Within SCAN, NbW3Si8 (space group Pmmm) is found to have an energy of formation of -0.31 eV per atom.